Relaxed structures from a DFT study of the reaction O-H* + O-Si(OH)3* → (O)2Si(OH)2* + H2O (condensation; following O-H* + SiCl4 → O-SiCl3* + HCl and then O-SiCl3* + H2O → O-SiCl2(OH)* + HCl and then O-SiCl2(OH)* + H2O → O-SiCl(OH)2* + HCl and then O-SiCl(OH)2* + H2O → O-Si(OH)3* + HCl; the grafted Si is bonded to one O of the surface) on amorphous SiO2 with 4.1 OH per nm²

They can include metastable forms, forms that only their symmetry keeps from distorting, and reference structures, such as a clean host or a free molecule. Many lattices were held, and may come from another functional. Learned potentials proposed many of the starting structures, and made any amorphous part.

A slab (1 Cl, 13 H, 62 O and 30 Si atoms), relaxed in r2SCAN+rVV10 with the first 34 atoms held:
106
Lattice="12.0481 0 0 -0.1842 12.0409 0 0 0 25" pbc="T T F"
H 6.495 8.504 6
H 1.397 2.37 6.221
H 5.891 4.253 6.189
H 11.44 11.547 6.236
O 0.269 11.59 6.618
O 0.771 2.226 6.933
O 8.161 3.645 7.092
H 10.634 4.226 7.212
Si 6.606 3.958 7.436
Si 6.571 8.685 7.449
Si 0.771 0.764 7.654
O 7.192 10.182 7.744
H 2.94 4.14 7.884
Si 9.444 3.98 8.027
O 5.941 2.668 8.148
O 7.549 7.546 8.092
O 5.076 8.57 8.086
O 2.237 0.405 8.21
O 6.488 5.182 8.481
O 9.145 0.083 8.704
O 11.695 0.874 8.784
O 9.067 5.368 8.81
O 3.884 10.753 8.875
O 9.703 2.679 8.951
Si 7.654 6.183 8.968
Si 7.948 10.878 9
Si 3.326 0.06 9.346
Si 10.2 1.178 9.301
Si 4.285 9.267 9.312
O 8.806 9.659 9.647
O 2.968 8.441 9.835
O 6.863 11.426 10.101
O 5.329 9.28 10.562
O 2.308 11.819 10.685
Si 3.01 4.296 9.331
O 2.995 5.891 9.472
O 4.472 1.166 9.662
Si 5.363 2.52 9.667
O 4.384 3.754 9.988
O 1.809 3.58 10.156
O 7.328 6.404 10.543
Si 2.841 7.024 10.583
O 6.532 2.64 10.803
O 10.357 1.087 10.9
Si 9.197 9.471 11.216
O 1.402 6.795 11.301
O 10.695 9.965 11.487
O 11.738 3.27 11.559
O 4.125 7.037 11.588
O 9.065 3.19 11.749
Si 1.305 3.306 11.675
O 8.998 7.957 11.719
Si 7.116 11.499 11.706
Si 10.463 2.352 11.914
Si 4.956 8.408 11.914
O 7.978 0.875 12.013
Si 7.632 2.447 11.979
Si 7.65 7.085 11.967
Si 2.009 0.279 12.141
O 8.183 10.368 12.103
O 1.955 1.912 12.226
O 0.334 11.774 12.348
O 6.406 8.007 12.477
O 1.7 4.569 12.646
O 5.873 11.375 12.74
Si 1.178 6.113 12.765
Si 11.458 10.539 12.789
O 3.986 9.273 12.866
O 7.915 6.082 13.209
O 0.284 9.292 13.327
O 2.755 11.622 13.273
O 10.711 1.805 13.404
O 11.709 6.134 13.363
O 7.185 2.777 13.506
O 1.976 7.149 13.744
O 10.408 11.171 13.867
Si 3.371 10.286 13.97
Si 1.188 8.441 14.379
Si 5.939 11.358 14.393
Si 10.356 0.635 14.466
Si 8.174 6.607 14.737
H 8.041 10.688 14.735
O 8.77 0.842 14.768
Si 7.481 1.842 14.821
O 9.707 7.156 14.799
Si 11.205 6.586 14.859
O 2.3 9.487 14.898
O 7.141 10.382 14.903
O 4.568 10.738 14.944
O 6.24 0.819 14.967
H 7.156 8.651 15.066
O 7.15 7.701 15.288
O 0.141 7.767 15.425
O 8.026 5.32 15.735
O 11.255 0.736 15.79
O 11.277 5.286 15.82
H 7.59 3.774 15.891
O 7.663 2.809 16.102
H 11.106 1.53 16.334
H 8.316 5.532 16.642
H 9.322 2.95 16.699
O 10.274 3.069 16.931
Si 10.843 4.562 17.188
O 9.705 5.521 17.884
Cl 0.399 4.372 18.405
H 9.6 5.479 18.838

A slab (14 H, 63 O and 30 Si atoms), relaxed in r2SCAN+rVV10 with the first 34 atoms held:
107
Lattice="12.0481 0 0 -0.1842 12.0409 0 0 0 25" pbc="T T F"
H 6.495 8.504 6
H 1.397 2.37 6.221
H 5.891 4.253 6.189
H 11.44 11.547 6.236
O 0.269 11.59 6.618
O 0.771 2.226 6.933
O 8.161 3.645 7.092
H 10.634 4.226 7.212
Si 6.606 3.958 7.436
Si 6.571 8.685 7.449
Si 0.771 0.764 7.654
O 7.192 10.182 7.744
H 2.94 4.14 7.884
Si 9.444 3.98 8.027
O 5.941 2.668 8.148
O 7.549 7.546 8.092
O 5.076 8.57 8.086
O 2.237 0.405 8.21
O 6.488 5.182 8.481
O 9.145 0.083 8.704
O 11.695 0.874 8.784
O 9.067 5.368 8.81
O 3.884 10.753 8.875
O 9.703 2.679 8.951
Si 7.654 6.183 8.968
Si 7.948 10.878 9
Si 3.326 0.06 9.346
Si 10.2 1.178 9.301
Si 4.285 9.267 9.312
O 8.806 9.659 9.647
O 2.968 8.441 9.835
O 6.863 11.426 10.101
O 5.329 9.28 10.562
O 2.308 11.819 10.685
Si 3.01 4.296 9.331
O 2.995 5.891 9.471
O 4.472 1.166 9.662
Si 5.362 2.52 9.668
O 4.383 3.754 9.988
O 1.808 3.581 10.155
O 7.331 6.405 10.544
Si 2.841 7.024 10.581
O 6.531 2.641 10.803
O 10.357 1.088 10.9
Si 9.196 9.473 11.217
O 1.402 6.795 11.298
O 10.692 9.973 11.488
O 11.737 3.27 11.56
O 4.125 7.035 11.587
O 9.063 3.19 11.749
Si 1.304 3.306 11.674
O 8.999 7.959 11.721
Si 7.114 11.499 11.706
Si 10.461 2.352 11.915
Si 4.957 8.406 11.913
O 7.976 0.875 12.012
Si 7.63 2.448 11.98
Si 7.652 7.085 11.97
Si 2.01 0.28 12.14
O 8.181 10.367 12.103
O 1.958 1.913 12.225
O 0.333 11.778 12.348
O 6.406 8.005 12.479
O 1.7 4.569 12.645
O 5.87 11.373 12.739
Si 1.176 6.113 12.76
Si 11.456 10.545 12.79
O 3.984 9.271 12.863
O 7.92 6.081 13.211
O 0.283 9.294 13.322
O 2.756 11.622 13.272
O 10.709 1.806 13.404
O 11.708 6.135 13.36
O 7.18 2.777 13.505
O 1.973 7.147 13.743
O 10.412 11.176 13.875
Si 3.371 10.285 13.967
Si 1.186 8.444 14.372
Si 5.937 11.357 14.391
Si 10.35 0.641 14.47
Si 8.175 6.593 14.745
H 8.039 10.702 14.748
O 8.76 0.841 14.761
Si 7.473 1.843 14.822
O 9.713 7.129 14.823
Si 11.216 6.572 14.865
O 2.299 9.487 14.894
O 7.141 10.382 14.901
O 4.568 10.732 14.942
O 6.231 0.817 14.964
H 7.165 8.646 15.056
O 7.159 7.698 15.289
O 0.142 7.772 15.422
O 8.01 5.308 15.74
O 11.239 0.755 15.799
O 11.343 5.287 15.833
H 7.579 3.77 15.901
O 7.644 2.802 16.106
H 11.075 1.555 16.334
H 8.329 5.504 16.644
H 9.318 2.963 16.716
O 10.275 3.088 16.903
Si 10.859 4.566 17.205
H 0.926 4.707 17.915
O 9.637 5.427 17.894
O 0.054 4.47 18.234
H 9.859 6.05 18.59

A slab (14 H, 63 O and 30 Si atoms), relaxed in r2SCAN+rVV10 with the first 34 atoms held:
107
Lattice="12.0481 0 0 -0.1842 12.0409 0 0 0 25" pbc="T T F"
H 6.495 8.504 6
H 1.397 2.37 6.221
H 5.891 4.253 6.189
H 11.44 11.547 6.236
O 0.269 11.59 6.618
O 0.771 2.226 6.933
O 8.161 3.645 7.092
H 10.634 4.226 7.212
Si 6.606 3.958 7.436
Si 6.571 8.685 7.449
Si 0.771 0.764 7.654
O 7.192 10.182 7.744
H 2.94 4.14 7.884
Si 9.444 3.98 8.027
O 5.941 2.668 8.148
O 7.549 7.546 8.092
O 5.076 8.57 8.086
O 2.237 0.405 8.21
O 6.488 5.182 8.481
O 9.145 0.083 8.704
O 11.695 0.874 8.784
O 9.067 5.368 8.81
O 3.884 10.753 8.875
O 9.703 2.679 8.951
Si 7.654 6.183 8.968
Si 7.948 10.878 9
Si 3.326 0.06 9.346
Si 10.2 1.178 9.301
Si 4.285 9.267 9.312
O 8.806 9.659 9.647
O 2.968 8.441 9.835
O 6.863 11.426 10.101
O 5.329 9.28 10.562
O 2.308 11.819 10.685
Si 3.009 4.296 9.331
O 2.995 5.892 9.471
O 4.472 1.166 9.662
Si 5.362 2.52 9.667
O 4.383 3.754 9.987
O 1.807 3.581 10.154
O 7.331 6.406 10.544
Si 2.841 7.024 10.582
O 6.531 2.642 10.803
O 10.356 1.088 10.9
Si 9.196 9.473 11.217
O 1.402 6.796 11.298
O 10.692 9.974 11.488
O 11.737 3.27 11.559
O 4.126 7.035 11.587
O 9.062 3.191 11.75
Si 1.305 3.307 11.674
O 8.999 7.96 11.722
Si 7.114 11.5 11.705
Si 10.461 2.354 11.914
Si 4.956 8.407 11.913
O 7.976 0.876 12.011
Si 7.63 2.448 11.979
Si 7.652 7.086 11.97
Si 2.01 0.282 12.14
O 8.182 10.369 12.103
O 1.958 1.914 12.224
O 0.332 11.782 12.346
O 6.405 8.006 12.48
O 1.7 4.57 12.644
O 5.871 11.374 12.738
Si 1.176 6.114 12.761
Si 11.459 10.546 12.789
O 3.984 9.272 12.863
O 7.919 6.081 13.21
O 0.288 9.298 13.318
O 2.754 11.622 13.272
O 10.707 1.807 13.404
O 11.707 6.136 13.357
O 7.18 2.776 13.505
O 1.972 7.15 13.742
O 10.415 11.175 13.876
Si 3.369 10.286 13.967
Si 1.186 8.445 14.373
Si 5.936 11.355 14.391
Si 10.348 0.64 14.467
Si 8.176 6.59 14.744
H 8.037 10.689 14.732
O 8.759 0.837 14.758
Si 7.472 1.84 14.821
O 9.711 7.131 14.822
Si 11.216 6.574 14.862
O 2.298 9.489 14.896
O 7.139 10.378 14.899
O 4.567 10.732 14.942
O 6.231 0.815 14.966
H 7.159 8.637 15.059
O 7.159 7.691 15.297
O 0.134 7.779 15.418
O 8.018 5.301 15.735
O 11.232 0.761 15.8
O 11.334 5.291 15.83
H 7.574 3.766 15.9
O 7.647 2.799 16.106
H 11.069 1.567 16.324
H 8.359 5.485 16.634
H 9.307 2.966 16.727
O 10.259 3.088 16.943
Si 10.875 4.565 17.197
O 9.669 5.44 17.909
O 0.156 4.466 18.112
H 9.91 6.264 18.342
H 0.153 3.852 18.85

A slab (14 H, 63 O and 30 Si atoms), relaxed in r2SCAN+rVV10 with the first 34 atoms held:
107
Lattice="12.0481 0 0 -0.1842 12.0409 0 0 0 25" pbc="T T F"
H 6.495 8.504 6
H 1.397 2.37 6.221
H 5.891 4.253 6.189
H 11.44 11.547 6.236
O 0.269 11.59 6.618
O 0.771 2.226 6.933
O 8.161 3.645 7.092
H 10.634 4.226 7.212
Si 6.606 3.958 7.436
Si 6.571 8.685 7.449
Si 0.771 0.764 7.654
O 7.192 10.182 7.744
H 2.94 4.14 7.884
Si 9.444 3.98 8.027
O 5.941 2.668 8.148
O 7.549 7.546 8.092
O 5.076 8.57 8.086
O 2.237 0.405 8.21
O 6.488 5.182 8.481
O 9.145 0.083 8.704
O 11.695 0.874 8.784
O 9.067 5.368 8.81
O 3.884 10.753 8.875
O 9.703 2.679 8.951
Si 7.654 6.183 8.968
Si 7.948 10.878 9
Si 3.326 0.06 9.346
Si 10.2 1.178 9.301
Si 4.285 9.267 9.312
O 8.806 9.659 9.647
O 2.968 8.441 9.835
O 6.863 11.426 10.101
O 5.329 9.28 10.562
O 2.308 11.819 10.685
Si 3.018 4.301 9.332
O 3.015 5.898 9.458
O 4.473 1.165 9.662
Si 5.369 2.516 9.676
O 4.386 3.75 9.99
O 1.81 3.614 10.174
O 7.327 6.428 10.535
Si 2.857 7.02 10.579
O 6.519 2.625 10.84
O 10.336 1.08 10.904
Si 9.216 9.471 11.205
O 1.421 6.774 11.297
O 10.713 9.985 11.435
O 11.727 3.253 11.557
O 4.144 7.025 11.578
Si 1.293 3.314 11.681
O 9.017 7.962 11.719
Si 7.113 11.473 11.702
O 9.044 3.164 11.784
Si 10.451 2.337 11.929
Si 4.963 8.404 11.912
Si 7.611 2.428 12.033
Si 7.663 7.093 11.964
Si 2.016 0.289 12.141
O 7.94 0.851 12.071
O 8.205 10.364 12.095
O 1.965 1.927 12.233
O 0.328 11.816 12.351
O 6.414 8.009 12.486
O 1.654 4.564 12.69
Si 11.453 10.565 12.75
O 5.862 11.266 12.706
Si 1.16 6.129 12.768
O 3.951 9.252 12.84
O 7.947 6.053 13.16
O 0.316 9.328 13.248
O 11.686 6.182 13.346
O 2.772 11.633 13.268
O 10.723 1.8 13.42
O 7.189 2.75 13.574
O 1.951 7.164 13.754
O 10.352 11.158 13.801
Si 3.368 10.278 13.953
Si 1.169 8.487 14.344
Si 5.964 11.233 14.355
Si 10.375 0.611 14.472
H 8.047 10.418 14.514
Si 8.195 6.433 14.737
O 7.156 10.238 14.843
O 6.255 0.696 14.896
O 8.817 0.871 14.855
Si 7.458 1.763 14.866
Si 11.241 6.612 14.877
O 9.698 7.032 14.873
O 2.281 9.516 14.884
O 4.585 10.655 14.93
H 7.075 8.39 15.114
H 0.89 3.181 15.329
O 7.103 7.442 15.329
O 0.08 7.89 15.378
O 8.207 5.08 15.622
O 11.371 0.606 15.72
H 7.483 4.435 15.675
O 11.577 5.395 15.862
H 11.793 1.437 16.011
O 7.362 2.671 16.203
O 0.538 2.994 16.205
H 9.377 4.142 16.302
O 9.993 3.486 16.713
H 8.142 2.64 16.779
Si 11.496 4.078 16.797
O 11.852 4.356 18.345
H 0.725 4.444 18.597

A slab (14 H, 63 O and 30 Si atoms), relaxed in r2SCAN+rVV10 with the first 34 atoms held:
107
Lattice="12.0481 0 0 -0.1842 12.0409 0 0 0 25" pbc="T T F"
H 6.495 8.504 6
H 1.397 2.37 6.221
H 5.891 4.253 6.189
H 11.44 11.547 6.236
O 0.269 11.59 6.618
O 0.771 2.226 6.933
O 8.161 3.645 7.092
H 10.634 4.226 7.212
Si 6.606 3.958 7.436
Si 6.571 8.685 7.449
Si 0.771 0.764 7.654
O 7.192 10.182 7.744
H 2.94 4.14 7.884
Si 9.444 3.98 8.027
O 5.941 2.668 8.148
O 7.549 7.546 8.092
O 5.076 8.57 8.086
O 2.237 0.405 8.21
O 6.488 5.182 8.481
O 9.145 0.083 8.704
O 11.695 0.874 8.784
O 9.067 5.368 8.81
O 3.884 10.753 8.875
O 9.703 2.679 8.951
Si 7.654 6.183 8.968
Si 7.948 10.878 9
Si 3.326 0.06 9.346
Si 10.2 1.178 9.301
Si 4.285 9.267 9.312
O 8.806 9.659 9.647
O 2.968 8.441 9.835
O 6.863 11.426 10.101
O 5.329 9.28 10.562
O 2.308 11.819 10.685
Si 3.01 4.295 9.331
O 2.994 5.891 9.472
O 4.472 1.166 9.662
Si 5.363 2.52 9.668
O 4.384 3.754 9.988
O 1.809 3.58 10.156
O 7.328 6.405 10.543
Si 2.841 7.024 10.582
O 6.532 2.64 10.803
O 10.357 1.086 10.9
Si 9.196 9.471 11.216
O 1.401 6.796 11.298
O 10.694 9.967 11.486
O 11.737 3.269 11.559
O 4.125 7.036 11.588
Si 1.304 3.306 11.675
O 8.998 7.957 11.719
Si 7.115 11.498 11.706
O 9.064 3.189 11.751
Si 10.462 2.351 11.916
Si 4.957 8.407 11.913
O 7.978 0.874 12.013
Si 7.631 2.446 11.98
Si 7.651 7.085 11.968
Si 2.009 0.28 12.141
O 8.182 10.366 12.103
O 1.955 1.912 12.226
O 0.334 11.774 12.348
O 6.406 8.006 12.478
O 1.698 4.569 12.646
O 5.872 11.375 12.741
Si 1.175 6.114 12.761
Si 11.456 10.541 12.789
O 3.986 9.272 12.866
O 7.917 6.081 13.209
O 0.282 9.293 13.327
O 2.755 11.621 13.273
O 10.712 1.804 13.405
O 11.707 6.138 13.359
O 7.183 2.776 13.506
O 1.974 7.147 13.743
O 10.408 11.172 13.868
Si 3.372 10.286 13.968
Si 1.187 8.442 14.375
Si 5.94 11.358 14.393
Si 10.355 0.636 14.468
Si 8.176 6.6 14.74
H 8.041 10.69 14.738
O 8.767 0.843 14.766
Si 7.479 1.843 14.823
O 9.709 7.15 14.805
Si 11.207 6.581 14.861
O 2.301 9.486 14.897
O 7.141 10.381 14.903
O 4.568 10.736 14.944
O 6.238 0.818 14.969
H 7.157 8.643 15.06
O 7.15 7.694 15.286
O 0.145 7.766 15.426
O 8.033 5.312 15.734
O 11.251 0.738 15.794
O 11.305 5.289 15.823
H 7.596 3.775 15.894
O 7.656 2.808 16.105
H 11.099 1.534 16.336
H 8.392 5.5 16.627
H 9.337 2.942 16.71
O 10.288 3.052 16.932
Si 10.876 4.54 17.189
O 9.705 5.499 17.852
H 0.816 4.961 18.125
O 0.092 4.334 18.175
H 9.53 5.395 18.791

A slab (14 H, 63 O and 30 Si atoms), relaxed in r2SCAN+rVV10 with the first 34 atoms held:
107
Lattice="12.0481 0 0 -0.1842 12.0409 0 0 0 25" pbc="T T F"
H 6.495 8.504 6
H 1.397 2.37 6.221
H 5.891 4.253 6.189
H 11.44 11.547 6.236
O 0.269 11.59 6.618
O 0.771 2.226 6.933
O 8.161 3.645 7.092
H 10.634 4.226 7.212
Si 6.606 3.958 7.436
Si 6.571 8.685 7.449
Si 0.771 0.764 7.654
O 7.192 10.182 7.744
H 2.94 4.14 7.884
Si 9.444 3.98 8.027
O 5.941 2.668 8.148
O 7.549 7.546 8.092
O 5.076 8.57 8.086
O 2.237 0.405 8.21
O 6.488 5.182 8.481
O 9.145 0.083 8.704
O 11.695 0.874 8.784
O 9.067 5.368 8.81
O 3.884 10.753 8.875
O 9.703 2.679 8.951
Si 7.654 6.183 8.968
Si 7.948 10.878 9
Si 3.326 0.06 9.346
Si 10.2 1.178 9.301
Si 4.285 9.267 9.312
O 8.806 9.659 9.647
O 2.968 8.441 9.835
O 6.863 11.426 10.101
O 5.329 9.28 10.562
O 2.308 11.819 10.685
Si 3.012 4.292 9.331
O 2.999 5.888 9.463
O 4.474 1.165 9.662
Si 5.367 2.518 9.674
O 4.387 3.753 9.989
O 1.81 3.575 10.154
O 7.326 6.419 10.537
Si 2.847 7.02 10.575
O 6.522 2.626 10.831
O 10.337 1.083 10.904
Si 9.207 9.472 11.21
O 1.405 6.792 11.286
O 10.702 9.979 11.471
O 11.731 3.257 11.55
O 4.137 7.023 11.573
Si 1.3 3.301 11.671
O 9.007 7.962 11.718
Si 7.108 11.481 11.702
O 9.046 3.172 11.773
Si 10.454 2.347 11.922
Si 4.957 8.399 11.909
Si 7.613 2.436 12.022
Si 7.657 7.09 11.964
Si 2.013 0.276 12.146
O 7.941 0.857 12.072
O 8.193 10.366 12.098
O 1.955 1.91 12.227
O 0.335 11.779 12.37
O 6.408 8.005 12.482
O 1.689 4.568 12.639
Si 1.17 6.115 12.749
O 5.852 11.292 12.705
O 3.956 9.247 12.846
Si 11.438 10.553 12.791
O 7.942 6.063 13.174
O 11.7 6.142 13.34
O 0.249 9.299 13.338
O 2.767 11.617 13.274
O 10.714 1.812 13.413
O 7.184 2.772 13.559
O 1.96 7.155 13.732
O 10.35 11.181 13.837
Si 3.365 10.264 13.96
Si 1.166 8.443 14.372
Si 5.95 11.268 14.354
Si 10.369 0.643 14.481
H 8.053 10.501 14.518
Si 8.191 6.492 14.739
O 7.165 10.298 14.841
O 6.24 0.732 14.898
O 8.809 0.912 14.862
Si 7.447 1.797 14.858
Si 11.243 6.533 14.871
O 9.719 7.031 14.873
O 2.279 9.49 14.889
O 4.582 10.665 14.932
H 7.13 8.507 15.064
O 7.144 7.562 15.298
O 0.131 7.765 15.423
H 7.462 4.466 15.611
O 11.344 0.667 15.745
O 8.116 5.181 15.681
O 11.467 5.249 15.808
H 11.591 1.498 16.197
O 7.362 2.728 16.178
H 9.156 4.482 16.735
H 8.137 2.748 16.763
O 0.104 2.934 16.976
Si 11.305 4.323 17.132
H 0.988 2.915 17.35
O 9.752 3.883 17.251
O 11.935 5.057 18.434
H 11.794 5.997 18.563

A slab (14 H, 63 O and 30 Si atoms), relaxed in r2SCAN+rVV10 with the first 34 atoms held:
107
Lattice="12.0481 0 0 -0.1842 12.0409 0 0 0 25" pbc="T T F"
H 6.495 8.504 6
H 1.397 2.37 6.221
H 5.891 4.253 6.189
H 11.44 11.547 6.236
O 0.269 11.59 6.618
O 0.771 2.226 6.933
O 8.161 3.645 7.092
H 10.634 4.226 7.212
Si 6.606 3.958 7.436
Si 6.571 8.685 7.449
Si 0.771 0.764 7.654
O 7.192 10.182 7.744
H 2.94 4.14 7.884
Si 9.444 3.98 8.027
O 5.941 2.668 8.148
O 7.549 7.546 8.092
O 5.076 8.57 8.086
O 2.237 0.405 8.21
O 6.488 5.182 8.481
O 9.145 0.083 8.704
O 11.695 0.874 8.784
O 9.067 5.368 8.81
O 3.884 10.753 8.875
O 9.703 2.679 8.951
Si 7.654 6.183 8.968
Si 7.948 10.878 9
Si 3.326 0.06 9.346
Si 10.2 1.178 9.301
Si 4.285 9.267 9.312
O 8.806 9.659 9.647
O 2.968 8.441 9.835
O 6.863 11.426 10.101
O 5.329 9.28 10.562
O 2.308 11.819 10.685
Si 3.017 4.303 9.333
O 3.031 5.899 9.464
O 4.473 1.161 9.659
Si 5.362 2.513 9.661
O 4.383 3.743 9.993
O 1.804 3.624 10.168
O 7.32 6.406 10.541
Si 2.854 7.024 10.58
O 6.551 2.617 10.769
O 10.356 1.092 10.902
Si 9.197 9.468 11.214
O 1.411 6.792 11.283
O 10.684 9.997 11.479
O 11.732 3.275 11.561
O 4.132 7.039 11.594
Si 1.299 3.333 11.683
O 9.002 7.951 11.709
Si 7.114 11.489 11.705
O 9.058 3.178 11.773
Si 10.465 2.35 11.928
Si 4.965 8.409 11.919
O 7.986 0.858 12.025
Si 7.624 2.429 11.965
Si 7.659 7.075 11.965
Si 2.009 0.302 12.136
O 8.168 10.344 12.105
O 1.966 1.938 12.215
O 0.322 11.826 12.352
O 6.41 7.983 12.502
O 1.664 4.595 12.671
O 5.877 11.353 12.739
Si 1.163 6.153 12.761
Si 11.428 10.599 12.782
O 3.994 9.282 12.863
O 7.952 6.035 13.178
O 11.694 6.221 13.343
O 0.277 9.363 13.31
O 2.765 11.646 13.261
O 10.731 1.82 13.422
O 7.093 2.771 13.453
O 1.96 7.203 13.727
O 10.338 11.221 13.831
Si 3.38 10.31 13.958
Si 1.181 8.507 14.355
Si 5.96 11.31 14.392
Si 10.304 0.672 14.49
H 8.011 10.396 14.515
Si 8.309 6.477 14.707
O 9.682 7.328 14.682
O 8.747 1.01 14.816
Si 7.381 1.89 14.805
Si 11.177 6.711 14.831
O 2.299 9.532 14.886
O 7.127 10.287 14.888
O 4.574 10.725 14.947
O 6.231 0.773 14.96
H 6.977 8.193 15.281
O 0.126 7.873 15.407
O 7.126 7.252 15.458
H 7.935 4.338 15.632
O 8.639 5.093 15.599
O 11.196 0.673 15.822
O 11.116 5.491 15.84
H 11.512 3.407 15.896
O 7.289 3.009 15.964
H 11.041 1.453 16.39
O 10.783 3.22 16.498
H 7.831 3.049 16.827
Si 10.015 4.655 16.86
O 8.821 3.763 17.724
H 10.832 6.385 18.002
O 10.173 5.698 18.127
H 8.474 4.266 18.467

A slab (14 H, 63 O and 30 Si atoms), relaxed in r2SCAN+rVV10 with the first 34 atoms held:
107
Lattice="12.0481 0 0 -0.1842 12.0409 0 0 0 25" pbc="T T F"
H 6.495 8.504 6
H 1.397 2.37 6.221
H 5.891 4.253 6.189
H 11.44 11.547 6.236
O 0.269 11.59 6.618
O 0.771 2.226 6.933
O 8.161 3.645 7.092
H 10.634 4.226 7.212
Si 6.606 3.958 7.436
Si 6.571 8.685 7.449
Si 0.771 0.764 7.654
O 7.192 10.182 7.744
H 2.94 4.14 7.884
Si 9.444 3.98 8.027
O 5.941 2.668 8.148
O 7.549 7.546 8.092
O 5.076 8.57 8.086
O 2.237 0.405 8.21
O 6.488 5.182 8.481
O 9.145 0.083 8.704
O 11.695 0.874 8.784
O 9.067 5.368 8.81
O 3.884 10.753 8.875
O 9.703 2.679 8.951
Si 7.654 6.183 8.968
Si 7.948 10.878 9
Si 3.326 0.06 9.346
Si 10.2 1.178 9.301
Si 4.285 9.267 9.312
O 8.806 9.659 9.647
O 2.968 8.441 9.835
O 6.863 11.426 10.101
O 5.329 9.28 10.562
O 2.308 11.819 10.685
Si 3.016 4.303 9.331
O 3.035 5.9 9.454
O 4.474 1.16 9.659
Si 5.36 2.514 9.659
O 4.38 3.742 9.993
O 1.801 3.626 10.167
O 7.328 6.404 10.545
Si 2.858 7.021 10.573
O 6.551 2.619 10.765
O 10.352 1.092 10.904
Si 9.196 9.466 11.215
O 1.413 6.788 11.27
O 10.678 10.008 11.479
O 11.733 3.267 11.566
O 4.136 7.032 11.585
Si 1.3 3.332 11.684
O 9.002 7.951 11.712
Si 7.111 11.486 11.703
O 9.055 3.178 11.774
Si 10.462 2.349 11.93
Si 4.966 8.403 11.915
O 7.977 0.858 12.026
Si 7.621 2.43 11.96
Si 7.661 7.068 11.978
Si 2.012 0.303 12.136
O 8.17 10.347 12.108
O 1.974 1.939 12.215
O 0.321 11.835 12.352
O 6.411 7.987 12.498
O 1.662 4.596 12.668
Si 1.16 6.154 12.748
O 5.87 11.341 12.73
Si 11.429 10.606 12.78
O 3.981 9.273 12.851
O 7.942 6.038 13.198
O 11.685 6.234 13.311
O 0.281 9.369 13.297
O 2.765 11.64 13.262
O 10.716 1.822 13.43
O 7.08 2.769 13.449
O 1.957 7.202 13.717
O 10.347 11.228 13.84
Si 3.374 10.296 13.952
Si 1.176 8.504 14.343
H 7.999 10.36 14.449
Si 5.952 11.285 14.381
Si 10.275 0.674 14.489
Si 8.292 6.482 14.74
O 9.672 7.351 14.657
O 8.714 0.997 14.801
Si 7.342 1.868 14.789
Si 11.159 6.724 14.794
O 2.292 9.527 14.884
O 7.133 10.279 14.87
O 4.573 10.693 14.942
O 6.202 0.747 14.954
H 6.991 8.26 15.222
O 7.115 7.323 15.438
O 0.114 7.873 15.388
H 7.463 3.828 15.728
O 8.573 5.162 15.665
O 11.141 0.702 15.845
O 11.116 5.487 15.798
H 11.208 3.327 15.94
O 7.2 2.922 16.013
H 10.876 1.393 16.471
O 10.449 3.264 16.533
Si 9.857 4.804 16.712
H 7.963 3.32 17.422
O 8.606 3.891 17.914
H 10.667 6.453 17.95
O 9.981 5.787 18.029
H 8.134 4.527 18.465

A slab (14 H, 63 O and 30 Si atoms), relaxed in r2SCAN+rVV10 with the first 34 atoms held:
107
Lattice="12.0481 0 0 -0.1842 12.0409 0 0 0 25" pbc="T T F"
H 6.495 8.504 6
H 1.397 2.37 6.221
H 5.891 4.253 6.189
H 11.44 11.547 6.236
O 0.269 11.59 6.618
O 0.771 2.226 6.933
O 8.161 3.645 7.092
H 10.634 4.226 7.212
Si 6.606 3.958 7.436
Si 6.571 8.685 7.449
Si 0.771 0.764 7.654
O 7.192 10.182 7.744
H 2.94 4.14 7.884
Si 9.444 3.98 8.027
O 5.941 2.668 8.148
O 7.549 7.546 8.092
O 5.076 8.57 8.086
O 2.237 0.405 8.21
O 6.488 5.182 8.481
O 9.145 0.083 8.704
O 11.695 0.874 8.784
O 9.067 5.368 8.81
O 3.884 10.753 8.875
O 9.703 2.679 8.951
Si 7.654 6.183 8.968
Si 7.948 10.878 9
Si 3.326 0.06 9.346
Si 10.2 1.178 9.301
Si 4.285 9.267 9.312
O 8.806 9.659 9.647
O 2.968 8.441 9.835
O 6.863 11.426 10.101
O 5.329 9.28 10.562
O 2.308 11.819 10.685
Si 3.016 4.303 9.332
O 3.034 5.899 9.454
O 4.474 1.16 9.659
Si 5.36 2.513 9.66
O 4.38 3.741 9.993
O 1.801 3.625 10.167
O 7.328 6.405 10.544
Si 2.858 7.021 10.573
O 6.55 2.618 10.767
O 10.353 1.092 10.904
Si 9.196 9.466 11.214
O 1.414 6.789 11.27
O 10.679 10.008 11.478
O 11.733 3.268 11.568
O 4.137 7.032 11.585
Si 1.3 3.332 11.684
O 9.003 7.95 11.711
Si 7.112 11.486 11.703
O 9.055 3.178 11.775
Si 10.461 2.349 11.931
Si 4.966 8.403 11.915
O 7.979 0.857 12.025
Si 7.621 2.429 11.962
Si 7.662 7.068 11.977
Si 2.012 0.303 12.137
O 8.17 10.346 12.107
O 1.974 1.939 12.216
O 0.321 11.835 12.353
O 6.411 7.988 12.498
O 1.662 4.596 12.668
Si 1.161 6.154 12.748
O 5.871 11.342 12.732
Si 11.43 10.605 12.779
O 3.982 9.273 12.851
O 7.941 6.039 13.198
O 11.685 6.235 13.309
O 0.282 9.367 13.297
O 2.766 11.64 13.262
O 10.716 1.821 13.43
O 7.082 2.765 13.451
O 1.957 7.2 13.718
O 10.348 11.227 13.84
Si 3.374 10.296 13.952
Si 1.176 8.503 14.343
Si 5.952 11.284 14.383
Si 10.276 0.673 14.489
H 7.999 10.359 14.451
Si 8.291 6.485 14.74
O 9.672 7.351 14.657
O 8.716 0.992 14.804
Si 7.345 1.865 14.793
Si 11.159 6.722 14.792
O 2.292 9.525 14.883
O 7.133 10.276 14.871
O 4.572 10.693 14.943
O 6.204 0.745 14.959
H 6.991 8.265 15.221
O 7.115 7.328 15.438
O 0.114 7.871 15.388
H 7.47 3.826 15.728
O 8.57 5.165 15.665
O 11.146 0.701 15.843
O 11.116 5.482 15.793
O 7.207 2.92 16.016
H 11.2 3.327 15.963
H 10.875 1.376 16.483
O 10.44 3.271 16.555
Si 9.853 4.814 16.716
H 7.965 3.334 17.435
O 8.594 3.921 17.925
H 10.668 6.474 17.936
O 9.977 5.813 18.02
H 8.103 4.572 18.44
